At the transition-state theory on r²SCAN on r²SCAN+rVV10 geometries level, one N2 molecule in GeSe2 glass (remark: not checked against measurements; a learned potential made the glass; uncertain by an order of magnitude or more; a real film may be far more permeable; in some cells the top is approximate, as no saddle converged) shows a log10 permeability in mol/(m s Pa) at 25 °C (dilute-gas limit, median of 5 cells) of -30.0, a log10 permeability in mol/(m s Pa) at 200 °C (dilute-gas limit, median of 5 cells) of -24.3 and a log10 permeability in mol/(m s Pa) at 400 °C (dilute-gas limit, median of 5 cells) of -21.4.